Computed values

Calculations on cubic antiperovskite Ba3OSn with GGA-PBEsol yield a formation energy of -1.46 eV per atom. Calculations on AlRuTi (Amm2) with GGA-PBEsol yield a formation energy of -0.40 eV per atom. Calculations on Br3Cd (C2) with GGA-PBEsol yield a formation energy of -0.76 eV per atom. With MS-PBEl, we obtain for Ga3TiW2 (Cmmm) a formation energy of -0.06 eV per atom. Calculations on Ag2Co3Cu (C2/m) with GGA-PBEsol yield a formation energy of 0.28 eV per atom. With GGA-PBEsol, we obtain for BaCuN (C2/c) a formation energy of -0.46 eV per atom. Calculations on NbPt2SSe5 (P3m1) with vdW-DF-cx (remark: doubtful: it includes the strain energy of another functional's geometry) yield a formation energy of -0.53 eV per atom. Calculations on Ti5MoRu4 (P4/mmm) with BEEF-vdW (remark: doubtful: it includes the strain energy of another functional's geometry) yield a formation energy of -0.61 eV per atom. With GGA-PBEsol, we obtain for Sc3FeO6 (Cmc21) (spins ferromagnetic) a formation energy of -3.00 eV per atom. With HSE, we obtain for Au3Ag4 (I4/mmm) a formation energy of -0.01 eV per atom. Calculations on Pb3MgS4 (Pmn21) with r²SCAN yield a formation energy of -0.85 eV per atom. Calculations on Br5CsNiRb (Imm2) with GGA-PBEsol yield a formation energy of -1.20 eV per atom.